DFT results

| compound | symmetry | case | observed | functional | remark | result |
|---|---|---|---|---|---|---|
| orthorhombic Ag-Au-Cu-Sn compound Ag4AuCuSn2 | Amm2 | on the lattice of Ni4AuCuSn2 | - | LDA | doubtful: it relaxed to a cell whose proportions differ from the given one's by over 8% | near-Fermi-level density of states (DOS, window half-width ≈ 0.2 eV) 0.207 states/eV per atom |
| monoclinic FeNiP2S6 | C2 | - | - | vdW-DF-cx | - | near-Fermi-level density of states (DOS, window half-width ≈ 0.2 eV) 0.521 states/eV per atom; spin polarization around the Fermi energy -82.06 %; maximum local spin moment 3.094 Bohr magnetons |
| HfTa3C4 | C2/m | - | - | RPBE | - | near-Fermi-level density of states (DOS, window half-width ≈ 0.2 eV) 0.288 states/eV per atom |
| hexagonal scandium cobalt silicide (ScCo4Si) | P-6m2 | - | - | PBEsol | - | near-Fermi-level density of states (DOS, window half-width ≈ 0.2 eV) 1.204 states/eV per atom; spin polarization around the Fermi energy -59.56 %; maximum local spin moment 1.355 Bohr magnetons |
| hexagonal Ta-V-Co compound TaVCo6 | P-6m2 | - | - | PBEsol | - | near-Fermi-level density of states (DOS, window half-width ≈ 0.2 eV) 0.928 states/eV per atom |
| PdCo3 | P-6m2 | - | - | PBEsol | - | near-Fermi-level density of states (DOS, window half-width ≈ 0.2 eV) 1.045 states/eV per atom; average vF 2.937 10⁵ m/s; spin polarization around the Fermi energy -68.64 %; maximum local spin moment 1.823 Bohr magnetons |
| tetragonal Fe-Pt-Ni compound Fe6PtNi | P4/mmm | -2% biaxial strain in the (001) plane | - | optB88-vdW | - | near-Fermi-level density of states (DOS, window half-width ≈ 0.2 eV) 1.000 states/eV per atom; spin polarization around the Fermi energy -54.86 %; maximum local spin moment 2.617 Bohr magnetons |
| monoclinic NbPtSe2Te2 | P2/m | at 2 GPa | - | LDA | - | near-Fermi-level density of states (DOS, window half-width ≈ 0.2 eV) 0.734 states/eV per atom |
| Ti2WAl5 | Pmm2 | - | - | PBEsol | - | near-Fermi-level density of states (DOS, window half-width ≈ 0.2 eV) 0.580 states/eV per atom |
| cubic Ba-Cd-La compound BaCd4La | F-43m | - | - | PBEsol | - | near-Fermi-level density of states (DOS, window half-width ≈ 0.2 eV) 0.673 states/eV per atom |
| cubic lanthanum hexaboride (LaB6) | Pm-3m | at 4 GPa | - | r2SCAN | - | near-Fermi-level density of states (DOS, window half-width ≈ 0.2 eV) 0.120 states/eV per atom |
| simple cubic germanium | - | - | Ge (Fd-3m): shear modulus 54.8 GPa, Young's modulus 130 GPa | PBEsol | - | near-Fermi-level density of states (DOS, window half-width ≈ 0.2 eV) 0.460 states/eV per atom; average vF 14.43 10⁵ m/s; modulus of rigidity (Hill average) 25.52 GPa; Hill-averaged Young's modulus 69.09 GPa; elastic constant C11 169.3 GPa; elastic constant C12 33.35 GPa |
| trigonal Co-Pt-Cu compound Co5Pt2Cu | P3m1 | - | - | PBEsol | - | near-Fermi-level density of states (DOS, window half-width ≈ 0.2 eV) 0.873 states/eV per atom; spin polarization around the Fermi energy -60.07 %; maximum local spin moment 1.880 Bohr magnetons |
| SbVP2Cl2 | P-6m2 | - | - | LDA | - | near-Fermi-level density of states (DOS, window half-width ≈ 0.2 eV) 0.534 states/eV per atom; maximum local spin moment 0.001 Bohr magnetons |
| rhombohedral ScTiCN | R3m | - | - | r2SCAN | - | near-Fermi-level density of states (DOS, window half-width ≈ 0.2 eV) 0.090 states/eV per atom |
| trigonal BaSi2 | P-3m1 | - | - | PBE | - | near-Fermi-level density of states (DOS, window half-width ≈ 0.2 eV) 0.386 states/eV per atom; average vF 5.737 10⁵ m/s |
| cubic potassium (K) | Fm-3m | - | K (bcc, Im-3m): shear modulus 1.3 GPa, Young's modulus 3.6 GPa; K (phase not stated): Poisson's ratio 0.35 (83 K) | PBEsol | - | near-Fermi-level density of states (DOS, window half-width ≈ 0.2 eV) 0.757 states/eV per atom; average vF 8.118 10⁵ m/s; modulus of rigidity (Hill average) 1.32 GPa; Hill-averaged Young's modulus 3.55 GPa; ΔE vs. BCC 1.99 meV/atom; Poisson's ratio from the Hill-averaged bulk and shear moduli 0.340 |
| rhombohedral Pt-Au compound PtAu | R-3m | +1.6% biaxial strain in the (0001) plane, other dimensions held | - | PBE | - | near-Fermi-level density of states (DOS, window half-width ≈ 0.2 eV) 0.624 states/eV per atom; average vF 6.001 10⁵ m/s |
| rhombohedral ordered CsBa1.5Sr1.5 | R3m | +1% uniaxial strain along [0001] | - | PBE+D4 | - | near-Fermi-level density of states (DOS, window half-width ≈ 0.2 eV) 1.645 states/eV per atom |
| titanium nitride (TiN) | - | - | - | WC | - | near-Fermi-level density of states (DOS, window half-width ≈ 0.2 eV) 0.407 states/eV per atom; average vF 7.268 10⁵ m/s |
| Zr2CN | P4/mmm | - | - | LDA | - | near-Fermi-level density of states (DOS, window half-width ≈ 0.2 eV) 0.250 states/eV per atom; average vF 8.009 10⁵ m/s |
| La2BiAlO6 | P4/mmm | - | - | PBEsol | - | near-Fermi-level density of states (DOS, window half-width ≈ 0.2 eV) 0.206 states/eV per atom |
| monoclinic germanium carbide (GeC) | Cm | +2.4% uniaxial strain along [010] | - | PBEsol | - | near-Fermi-level density of states (DOS, window half-width ≈ 0.2 eV) 0.167 states/eV per atom; elastic strain energy 6.046 meV/atom; σ_uniaxial (tensile > 0) 6.967 GPa |
| Co2CS | Pmn21 | on the lattice of Co2CSe | - | RPBE | - | near-Fermi-level density of states (DOS, window half-width ≈ 0.2 eV) 0.797 states/eV per atom |
| HfTi2N3 | I4/mmm | +2.4% biaxial strain in the (100) plane, other dimensions held | - | TPSS | - | near-Fermi-level density of states (DOS, window half-width ≈ 0.2 eV) 0.381 states/eV per atom |
| cubic cesium platinum gold oxide (Cs2PtAuO6) | Fm-3m | at 5 GPa | - | r2SCAN | - | near-Fermi-level density of states (DOS, window half-width ≈ 0.2 eV) 1.081 states/eV per atom |
| monoclinic Cr-Al-Bi compound Cr2AlBi | P21 | +2% biaxial strain in the (001) plane | - | LDA | - | near-Fermi-level density of states (DOS, window half-width ≈ 0.2 eV) 1.082 states/eV per atom; spin polarization around the Fermi energy 33.73 %; maximum local spin moment 1.044 Bohr magnetons; elastic strain energy 6.529 meV/atom; average in-plane normal stress (+ tensile, − compressive) 3.380 GPa |
| trigonal gold gallium selenide (AuGaSe2) | P3m1 | - | - | PBE+D3(BJ)+SOC | - | near-Fermi-level density of states (DOS, window half-width ≈ 0.2 eV) 0.263 states/eV per atom; average vF 3.467 10⁵ m/s |
| tetragonal Pt-Cu-Al compound Pt2CuAl | P4/mmm | +3% uniaxial strain along [110], other dimensions held | - | PBEsol | - | near-Fermi-level density of states (DOS, window half-width ≈ 0.2 eV) 0.188 states/eV per atom; average vF 6.103 10⁵ m/s; elastic strain energy 12.85 meV/atom; σ_uniaxial (tensile > 0) 9.598 GPa |
| L12 ScAl3 | Pm-3m | at 12 GPa | - | PBEsol | - | near-Fermi-level density of states (DOS, window half-width ≈ 0.2 eV) 0.283 states/eV per atom; average vF 7.995 10⁵ m/s |
| Ni | Fm-3m | - | shear modulus 75 GPa (fcc), Young's modulus 205 GPa (fcc, 288 K), C11 250.8 GPa (fcc, single crystal, 300 K) | PBE | - | near-Fermi-level density of states (DOS, window half-width ≈ 0.2 eV) 1.692 states/eV per atom; average vF 2.797 10⁵ m/s; spin polarization around the Fermi energy -79.87 %; modulus of rigidity (Hill average) 93.47 GPa; Hill-averaged Young's modulus 242.0 GPa; elastic constant C11 273.9 GPa |
| orthorhombic indium antimonide (InSb) | Pmmn | +1% biaxial strain in the (100) plane, other dimensions held | - | PBE | - | near-Fermi-level density of states (DOS, window half-width ≈ 0.2 eV) 0.645 states/eV per atom; average vF 7.791 10⁵ m/s; elastic strain energy 1.852 meV/atom; average in-plane normal stress (+ tensile, − compressive) 0.918 GPa |